First-principles data

HSE06 hybrid DFT run on c-Si, O interstitial (Oᵢ), with the pure elements as reservoirs (remark: a lower state may be missing; not checked against measurements) finished: formation energy ΔEf with the Fermi level at the center of the bandgap = -2.47 eV, favored charge state for the Fermi level at the gap center = 0.00 e, energy of formation for net charge 0 with the electron chemical potential at the VBM = -2.47 eV
CCSD(T)//ωB97X-D3(BJ) run on NbH₂⁻ + H dissociation channel of electron attachment to an isolated NbH₃ molecule (remark: not checked against measurements; a structure keeps a stray imaginary mode) finished: thermochemical threshold at 0 K = 1.74 eV